Computed values

rVV10 gives GeSe (P4/nmm) (on the lattice of GeS) a mean distance to the closest neighbouring atom of 2.769 Å and a mean bond length between the Se site and its 6 nearest neighbours of 2.780 Å.

r2SCAN+rVV10+SOC gives Be2Ge2P3As (C2) a volume per atom of 17.9 Å3/atom.

HSE12 gives Cs3ClBr2 (Immm) a computed electronic band gap of 5.89 eV.

DFT (r2SCAN) predicts that CrNb5 (Cmmm, orthorhombic) (at 5 GPa) has a first-shell Cr bond distance (max.) of 2.831 Å and a relative change in volume ΔV/V0 of -2.593 %.

PET-OMat-S (machine-learned potential) gives CsI2 (C2/m, monoclinic) a volume per atom of 58.9 Å3/atom.

DFT-PBEsol predicts that MgCdCu4O6 (Pmm2) has a volume per atom of 10.7 Å3/atom.

Stillinger-Weber (force field) predicts that CdZn3SeS3 (Amm2) has a volume per atom of 21.8 Å3/atom.

optB88-vdW gives BiZn4CsAs2 (P4/mmm, tetragonal) a volume per atom of 25.8 Å3/atom.

As measured, Ge (Fd-3m) has a shear modulus of 54.5 GPa (isotropic aggregate from single-crystal data) and a Young's modulus of 130 GPa. DFT-PBEsol gives hexagonal-diamond Ge (P63/mmc) a Voigt–Reuss–Hill shear modulus of 47.08 GPa, an aggregate Young's modulus Y (VRH) of 114.8 GPa, a c11 of 136.6 GPa, a c12 of 39.60 GPa, a c13 of 24.87 GPa and a c33 of 159.2 GPa.

optPBE-vdW gives Sn3InAu4 (Pmm2, orthorhombic) a volume per atom of 24.1 Å3/atom.

rMS-RPBEl gives HfIn2ZnO6 (R3, rhombohedral) a computed minimum vertical band gap of 2.507 eV.

r2SCAN+D3(BJ) gives Ti2HfTe6 (P-31m, trigonal) (biaxially strained by -1% in the (0001) plane) a lattice parameter along the a axis of 6.602 Å, a unit-cell edge length c of 6.654 Å, a crystallographic density Dx of 6.874 g cm⁻³, a mean distance to the closest neighbouring atom of 2.781 Å, a shortest Hf–X distance (X in the first shell) of 2.840 Å and a first-shell Hf bond distance (max.) of 2.840 Å.

DFT-PBEsol gives InGaAl3P5 (Imm2) (-1% biaxial strain in the (001) plane) an energy difference ΔE with respect to the unstrained lattice of 1.628 meV per atom and an average in-plane stress (tensile positive) of -1.238 GPa.

DD-RSH-CAM+SOC gives ordered Cs1.5Rb0.5Te (P-4m2, tetragonal) (biaxially strained by -0.75% in the (001) plane) a computed electronic band gap of 3.48 eV.

DFT (r2SCAN) gives ordered Hf0.5Ti0.5O2 (P-421m, tetragonal) (remark: without LO-TO splitting) a highest-frequency Γ mode without LO–TO splitting of 809 cm^-1.

DFT (r2SCAN) predicts that SrCd2Al3 (P6/mmm) has a phonon resistivity ρph perpendicular to c at T = 300 K of 18.29 μΩ-cm, a phonon-induced electrical resistivity in the c direction at 300 K of 14.92 μΩ-cm, an electron-phonon coupling parameter of 0.632 and a mean free path of electrons at 300 K of 7.556 nm.

DFT (r2SCAN) predicts that BaSr2Ca3 (P4/mmm) has a volume per atom of 51.2 Å3/atom.

PET-OMat-S (machine-learned potential) gives IrV3GeSi3 (R3, rhombohedral) a c44 of 89.37 GPa, a Poisson's ratio (Voigt–Reuss–Hill average) of 0.277, a speed of sound (longitudinal, polycrystalline) of 6.290 km/s, a speed of sound (shear waves, polycrystal) of 3.492 km/s and an elastic-constant Debye temperature TD of 484.3 K.

optB88-vdW gives zinc-blende InN (biaxially strained by +1.6% in the (001) plane) an energy difference ΔE with respect to the unstrained lattice of 2.952 meV per atom and an average in-plane stress (tensile positive) of 1.899 GPa.

DFT-PBEsol predicts that Ga3InPt4Ge4 (P-43m, cubic) has a bulk modulus of 127 GPa.

r2SCAN+D3(BJ) predicts that Au2Cs3Br (Immm, orthorhombic) has a computed minimum vertical band gap of 3.066 eV.

HISS gives TlScK2I6 (R3, rhombohedral) a computed minimum vertical band gap of 3.813 eV.

MACE-MPA-0 (machine-learned potential) gives BiAgLi2S4 (I-42m, tetragonal) a ΔHf of -0.49 eV/atom.

r2SCAN+SOC predicts that WSnCu6Se4S4 (Imm2, orthorhombic) has a volume per atom of 21.1 Å3/atom.